Calculations on a Sn dopant on a Si site (Sn_Si) in MnP-type PtSi (6.25% Sn) with DFT-r2SCAN yield an average DOS within approximately ±0.4 eV of the Fermi level of 0.231 states/eV per atom.

With rSCAN, we obtain for cubic CaZn3F8 (Pm-3m, #221) a directional harmonic mean hole mass ⟨1/m_h*⟩⁻¹ of 2.139 m0.

Calculations on a nanosheet of PtSeTe with DFT-PBEsol (remark: doubtful) yield a conduction band minimum below the vacuum level of 4.61 eV.

Calculations on rhombohedral Mg3Al2O6 (R3m, #160) with DFT-PBE yield a calculated max. energy gap near E_F of 3.715 eV and a calculated gap between the highest occupied and lowest unoccupied levels of 3.715 eV.